Simulation summary

Formula, Space group, Method, Mean imaginary part of the interband dielectric function from 800 to 2500 nm
BaSrSi2, Pmc21, r2SCAN meta-GGA, 11
YAgSi₂, Cmcm, r2SCAN meta-GGA, 35